Within r2SCAN+rVV10, an NbOI2-type monolayer of NbOBr2 (at -2% biaxial strain, in a form with no polar shift, on the polar form's lattice) (remark: not checked against measurements; it has no polar well) is found to have an energy relative to the polar form of 0.0 meV per 8-atom cell.